Computed values

Within PET-OMat-S (machine-learned potential), the Mg-Pt-In compound MgPt₂In [P4/mmm, no. 123] is found to have a heat of formation of -0.67 eV/atom. Within LDA, AsSeI [P2₁/m, no. 11] is found to have a heat of formation of -0.35 eV/atom. Within HSE06, TaFeAuAl [F-43m] (remark: not the ground state) is found to have a heat of formation of -0.07 eV/atom. K2CaHfS4 [P2/m] was studied in r2SCAN+D3(BJ)-ATM, where its heat of formation equals -1.99 eV/atom. Within vdW-DF-cx, NbTaSi₂P₂ [P4mm, no. 99] (remark: doubtful: it includes the strain energy of another functional's geometry) is found to have a heat of formation of -0.72 eV/atom. CaSnTe2 [R-3m] was studied in PET-MAD-S 1.6 (machine-learned potential), where its heat of formation equals -1.05 eV/atom. SnPbZnMgS₄ [P2/m, no. 10] was studied in rMS-RPBEl (remark: doubtful: it includes the strain energy of another functional's geometry), where its heat of formation equals -0.55 eV/atom. Zr₂AlC (zirconium aluminum carbide) [R3m, no. 160] was studied in WC (remark: doubtful: it includes the strain energy of another functional's geometry), where its heat of formation equals -0.70 eV/atom.